Simulation summary

compound & space group & method & result \\
\hline
AsTeSe & C2/m & r2SCAN with spin–orbit coupling & valence-band spin-splitting energy 0.00 meV; linear spin-splitting coefficient for holes 0.00 eV Å; conduction band spin-splitting energy 0.00 meV; spin-splitting coefficient α for conduction electrons 0.00 eV Å \\
ordered Hf$_{1.5}$Zr$_{0.5}$N & P$\bar{3}$m1 & DFT-r2SCAN & Hf 5d PDOS per atom integrated over occupied states 2.7; occupied Hf 5d band center relative to the Fermi level -2.22 eV; Zr 4d PDOS per atom integrated over occupied states 2.8; occupied Zr 4d band center relative to the Fermi level -2.04 eV; N 2p PDOS per atom integrated over occupied states 4.1; occupied N 2p band center relative to the Fermi level -5.18 eV \\
α-dicalcium silicate hydrate (Ca$_2$SiO$_3$(OH)$_2$) & - & DFT-r2SCAN & H 1s PDOS per atom integrated over occupied states 0.3; occupied H 1s band centre relative to the VBM -5.37 eV; Si 3p PDOS per atom integrated over occupied states 0.9; occupied Si 3p band centre relative to the VBM -3.33 eV; O 2p PDOS per atom integrated over occupied states 5.2; occupied O 2p band centre relative to the VBM -1.93 eV \\
K5NpF9 & Cmc21 & r2SCAN+U & total magnetic moment per atom 0.20 μ_B/atom \\
RhF$_3$ & R$\bar{3}$c & DFT-r2SCAN & Rh 4d PDOS per atom integrated over occupied states 7.0; occupied Rh 4d band centre relative to the VBM -2.25 eV; F 2p PDOS per atom integrated over occupied states 5.5; occupied F 2p band centre relative to the VBM -5.02 eV \\
Cu2AgZn6 & C2/m & DFT-r2SCAN & plasma frequency ω$_p$ 7.30 eV; r.m.s. Fermi speed 12.3 ×10⁵ m/s; figure of merit ρ$_{0λ}$ 11.9 ×10⁻¹⁶ Ω m²; minimum plasma energy ħω_p 7.07 eV; highest plasma frequency ω$_p$ in any direction 7.46 eV; ρ$_{0λ}$ along the best axis 11.5 ×10⁻¹⁶ Ω m² \\
HfAu$_4$In & C2/m & DFT-r2SCAN & reflectivity for light of wavelength 450 nm 57 %; reflectivity for light of wavelength 550 nm 59 %; reflectivity for light of wavelength 633 nm 61 %; reflectivity for light of wavelength 650 nm 61 % \\
KHg$_2$O$_2$I & P6$_2$22 & DFT-HSE06 & calculated E$_g$ (direct) 3.16 eV; calculated band gap including spin-orbit coupling 2.70 eV; calculated direct band gap with SOC 3.02 eV \\
C$_{16}$H$_{14}$CoN$_2$O$_5$ & P$\bar{1}$ & r2SCAN+rVV10 & average Bader volume of N 13.0 Å³; average Bader volume of H 5.6 Å³; average Bader volume of Co 9.6 Å³; average Bader volume of C 9.4 Å³; average Bader volume of O 16.4 Å³ \\
WFeRuZn & F$\bar{4}$3m & DFT-r2SCAN & color coordinate L* 79; a* (CIELAB colour) 1; color parameter b* -4; CIELAB chroma C* 4 \\
SrIrPdGa2 & P4/nmm & DFT-r2SCAN & reflectivity for light of wavelength 450 nm 54 %; reflectivity for light of wavelength 550 nm 65 %; reflectivity for light of wavelength 633 nm 64 %; reflectivity for light of wavelength 650 nm 64 % \\
TiNbRhAu & P4mm & DFT-r2SCAN & Nb quadrupolar coupling magnitude 6.53 MHz; max. NQR freq. (Nb) 1.09 MHz; EFG V$_{zz}$ (Rh) 3.61 ×10²¹ V/m²; Rh-site field-gradient asymmetry parameter 0.00 \\
pyrochlore Lu$_2$Mn$_2$O$_7$ & - & DFT-HSE06 & calculated E$_g$ (direct) 2.73 eV \\
Pd$_3$Pt$_4$Al$_2$ & C2/m & DFT-r2SCAN & elastic constant C$_{11}$ 298 GPa; elastic constant C$_{12}$ 198 GPa; elastic constant C$_{13}$ 158 GPa; elastic constant C$_{22}$ 246 GPa; elastic constant C$_{23}$ 198 GPa; elastic constant C$_{33}$ 305 GPa \\
TiCoAl5 & P4/mmm & DFT-r2SCAN & formation enthalpy -0.42 eV atom⁻¹ \\
SrAu$_2$Sn & Pnma & DFT-r2SCAN & volume-normalized absorption cross section of a small nanosphere in water (400–700 nm) 17 μm²/μm³; volume-normalized absorption cross section of a small nanosphere in water (700–1350 nm) 4.3 μm²/μm³ \\